| Formula | Symmetry | System | Functional | Remark | Result |
|---|---|---|---|---|---|
| S/S-interfaced GaSe-type Ga2SSe bilayer, atomic planes Se-Ga-Ga-S-S-Ga-Ga-Se from the bottom, sliding AbbA BccB to AbbA CaaC | - | sites lettered from the bottom, anions in capitals | rev-vdW-DF2 | not checked against measurements; sensitive to the choice of valence shells | interlayer BE 15.51 meV Å⁻²; energy barrier to lateral sliding of the layers 15.42 meV per unit cell; area-normalised energy barrier to interlayer sliding 1.306 meV Å⁻²; peak interlayer shear stress τ_max 309 MPa |
| Mo(CO)6* → Mo(CO)5* + CO* on Mo(321) precovered with 10.8 O atoms/nm² | - | 1.67 nm² cell | r2SCAN+rVV10//rev-vdW-DF2 | the same calculation in rev-vdW-DF2 missed its lab check on clean surfaces' barriers; the layer rearranges into a higher form than its reference, and a lower one may exist; the clean surface was searched harder than the layer; it binds differently on the clean surface | TS energy shift, covered minus clean surface, gas-referenced 5.34 eV |
| zircon-type HfSiO4 | - | titanium substitutional on hafnium paired with a phosphorus substitutional on silicon (TiHf–PSi), charge -3, spin 1, about C1 symmetry, nucleus: Ti with 7 O at 2.10 to 2.44 Å, part of the defect and with the most spin | r2SCAN on HSE06 geometries | transition-metal guests' couplings missed their lab check; much of the isotropic part may be the PAW potential's error; the orbital term is left out, and may be large; in a test radical the isotropic part was over 25% off the all-electron value | ⁴⁷Ti Fermi contact term a_iso 20.4 MHz |
| a-GaZnO (Ga:Zn = 5:1) | - | O atom (bonded to 2 Ga and 1 Zn; 2.28 Å from the defect) at interstitial H (charge +1; as a hydroxyl; nearest metals Ga at 2.4 Å, Ga at 2.4 Å, Ga at 2.8 Å, Ga at 3.0 Å and Ga at 3.1 Å) | HSE06 on r2SCAN geometries | such values missed their lab check; a learned potential made the glass | ¹⁷O C_Q 5.42 MHz |
| a-InGaO (In:Ga = 2:1) | - | In atom (bonded to 6 O; to 5 O without the defect; 3.45 Å from the defect) at interstitial H (charge -1; as a hydroxyl; nearest metals Ga at 2.4 Å, In at 2.5 Å, In at 2.7 Å, In at 2.9 Å and In at 3.0 Å) | HSE06 on r2SCAN geometries | such values missed their lab check, which had only other elements; a learned potential made the glass; the structure isn't a minimum in HSE06; it may ionize in a larger cell; metals trap two of the electrons, and in HSE06 such forms are almost never as stable as charge +1 | QCC C_Q for In-115 -432 MHz |
| wurtzite ZnO | P63mc | Ag on Zn's site next to a vacancy of Zn, net spin 1 μB at charge -2 and 0 μB at charge -3 | DFT-r2SCAN | the pair isn't bound at some charges; one charge would lose its carrier to a band; such values missed their lab check | Franck–Condon shift dFC in charge state -2, from the geometry of charge state -3 0.70 eV; Huang–Rhys factor in charge state -2, starting from the geometry of charge state -3 35; ħΩ (charge -2, -2/-3 configuration coordinate) 16 meV; Franck–Condon shift dFC in charge state -3, from the geometry of charge state -2 0.72 eV; Huang–Rhys factor in charge state -3, starting from the geometry of charge state -2 29; ħΩ (charge -3, -2/-3 configuration coordinate) 20 meV |
| structurally amorphous Ta45C30N25 | - | melt-quenched | r2SCAN on PBEsol geometries | some light atoms bonded to each other; a learned potential made the glass | DOS at EF 0.28 states/(eV atom) |
| zincblende GaAs | - | tellurium substitutional on arsenic paired with a carbon substitutional on arsenic (TeAs–CAs), charge 0, Cs symmetry, atom: the defect's C, with 4 Ga as neighbours | DFT-r2SCAN | - | maximum eigenvalue of the atom's 3×3 on-site Hessian block (all other atoms frozen) 14.3 eV/Å²; self-force constant along the middle principal axis with the rest of the lattice frozen 13.2 eV/Å²; lowest eigenvalue of the single-atom Hessian (all other atoms frozen) 12.8 eV/Å² |
| otherwise H-covered Si(111) | - | reaction Si3H8(g) → SiH(SiH3)2* + H* (dissociative adsorption) at two neighbouring top atoms (bare Si and bare Si), 1.15 nm² cell | transition-state theory on r2SCAN+rVV10 | this method missed its lab check on barriers; a lower path may exist | decadic logarithm of the rate per available site in 1/s, from the gas phase over the barrier, at 1 Torr and 400 °C 2.8; decadic logarithm of the rate per available site in 1/s, from the gas phase over the barrier, at 1 Torr and 600 °C 2.5; decadic logarithm of the rate per available site in 1/s, from the gas phase over the barrier, at 1 Torr and 800 °C 2.4; decadic logarithm of the rate per available site in 1/s, from the gas phase over the barrier, at 1 Torr and 1000 °C 2.3; log10 of the surface reaction rate constant in s⁻¹, starting from the adsorbed state, at 400 °C 12.0; log10 of the surface reaction rate constant in s⁻¹, starting from the adsorbed state, at 600 °C 12.1 |
| θ-CuAl2(101) (Al/Cu termination) with a N(CH3)2 adlayer | - | 1.41 nm² cell | rev-vdW-DF2 | not checked against measurements; the surface itself rearranges | adlayer energy of formation normalized per adsorbate, 5.0 adsorbates per nm², reference gases CH4, NH3 and H2 1.22 eV; adlayer energy of formation normalized per adsorbate, 5.7 adsorbates per nm², reference gases CH4, NH3 and H2 1.47 eV |
| β-Si3N4 | No. 176 | technetium substitutional on silicon (TcSi), charge 0, spin 1/2, about Cs symmetry, nucleus: Si with 4 N at 1.71 to 1.75 Å, 3.01 Å from the atom with the most spin, mean of 2 alike | DD-PBE0 on HSE06 geometries | the isotropic part lacks core polarization | Fermi-contact hyperfine coupling a for silicon-29 1.83 MHz; anisotropic ²⁹Si hyperfine constant b (A∥ = a + 2b) -0.68 MHz |
| 3C-SiC | - | rhodium substitutional on silicon (RhSi), 3C polytype, charge -1, spin 1, about Cs symmetry, nucleus: Si with 4 C at 1.87 to 1.90 Å, 3.08 Å from the atom with the most spin, mean of 2 alike | DD-PBE0 on HSE06 geometries | the ground state is unsure; the isotropic part lacks core polarization | Fermi-contact hyperfine coupling a for silicon-29 -1.81 MHz; anisotropic ²⁹Si hyperfine constant b (A∥ = a + 2b) -0.27 MHz |
| Ge replacing Cu at the Σ5 [001](210) symmetrical tilt boundary of fcc Cu | - | one Ge atom per 0.14 nm² of boundary, pulled along its normal at 0 K with the lateral lattice held, 30-site bicrystal 3.6 Å across at its narrowest with boundaries 12 Å apart, strain counted from the clean bicrystal's length | DFT-r2SCAN | not fully relaxed | radius of the largest empty sphere between nuclei at 21% strain 2.9 Å; largest lateral relative displacement of neighbouring atom pairs at 21% strain 2.3 Å |
| one-layer AlGaSSe2 sheet isostructural with α-In2Se3, atomic layers Se-Al-S-Ga-Se counted from the bottom | - | relaxed from a polar start, fourfold metal below and sixfold above | r2SCAN+rVV10 | not checked against measurements; the polar form has no barrier to reversal; another form is lower than the polar one | d(Al–S) for 4-fold coordinated Al 2.17 Å; d(Al–Se) for 4-fold coordinated Al 2.43 Å; d(Ga–Se) for 6-fold coordinated Ga 2.48 Å; d(Ga–S) for 6-fold coordinated Ga 2.64 Å |
| otherwise uncovered (10-10) surface of GaN | - | reaction CH3* + H* → CH4(g) (recombinative desorption) at two bonded surface atoms (In-CH3 and N-H), 1.32 nm² cell | HSE06-D3(BJ)//r2SCAN+rVV10 | not checked against measurements | reaction energy to the separated products 2.02 eV; energy change of reaction up to the adsorbed products 1.69 eV; desorption energy E_des (gaseous product) 0.33 eV |
| monoclinic ZrO2 | P21/c | Rh on Zr's site, charge -2, spin 1/2, about C1 symmetry, nucleus: Rh with 5 O at 2.02 to 2.19 Å, part of the defect and with the most spin | PBEsol on HSE06 geometries | transition-metal guests' couplings missed their lab check; this charge is never the stable one; the orbital term is left out, and may be large | A_iso(¹⁰³Rh) 21.2 MHz; anisotropic ¹⁰³Rh hyperfine constant b (A∥ = a + 2b) -21.3 MHz |
| rupture of the Si-O bond in Si(OH)3-OC(O)CH3, a deposited SiO2 cluster model, by OH⁻ (aq) | - | 3 further explicit waters, etchant at 1 mol/L, an alternative to the lowest path found, associative path | r2SCAN-D4/SMD//B3LYP-D4 | this method missed its lab check | activation free energy at 25 °C (largest rise from the reactants or any earlier minimum) 52.7 kJ/mol |
| CH3O adsorbed on Rh(111) precovered with 1.3 acac per nm² | - | 1.57 nm² cell, acac: acetylacetonate | r2SCAN+rVV10//rev-vdW-DF2 | the same calculation in rev-vdW-DF2 missed its lab check on clean surfaces; the slab's lower magnetic state isn't used | formation energy E_f with respect to gaseous CH4, H2O and H2 0.77 eV |
| SiO2 on biaxially strained Si0.75Ge0.25(001) (in-plane lattice constant of Si) | - | Si dangling bond (backed by two Si and one Ge, a model of the Pb1 centre) with added H near the interface, 1.0 Å into the Si0.75Ge0.25 from interface 1 | DFT-r2SCAN | one site in one model; a lower structure may be missing; the same calculation in HSE06 missed its lab check | passivation reaction energy relative to H2 molecules, with the Fermi level at Si0.75Ge0.25 midgap (negative if exothermic) -1.00 eV |
| extra rhodium atom in a bond-switched, ordinary-density glassy SiO2 model | - | mean over cells' lowest sites | HSE06 on r2SCAN geometries | not checked against measurements; the glass is a bond-switching model | ε(2+/1+) − Ev 1.57 eV; ε(1+/0) − Ev 4.26 eV; ε(0/1−) − Ev 5.74 eV |
| gas-phase dissociation CoCp(CO)(NMe3)⁺ → CoCp(NMe3)⁺ + CO | - | - | ωB97M-V//ωB97X-D3(BJ) | not checked against measurements | 0 K dissociation energy 0.93 eV |
| amorphous hydrogenated silicon carbide (a-SiC:H) containing 42 at.% hydrogen (Si40C44H60 model) | - | reaction Si-Si + H2S → Si-SH + H-Si of one molecule with one Si-Si bond, lowest found in a search over such bonds | r2SCAN on r2SCAN+rVV10 geometries | the same calculation in r2SCAN+rVV10 missed its lab check on reaction energies; the glass is a bond-switching model | reaction energy relative to the gas-phase molecule and the pristine glass (negative = exothermic) 0.30 eV |
| a-GaZnO (Ga:Zn = 1:5) | - | O atom (bonded to 1 Ga and 2 Zn at 1.81 to 1.95 Å), defect-free, quenched sample 3 | DFT-r2SCAN | such values missed their lab check; a learned potential made the glass | ¹⁷O C_Q -4.61 MHz; EFG asymmetry parameter η 0.59 |
| Ru2Al3 | No. 139 | freestanding (001) thin film (t = 2.86 nm), 20 atomic layers, both faces Al-terminated and cut 1.26 Å above the next Ru layer | DFT-r2SCAN | - | DOS at EF 0.214 states/(eV atom) |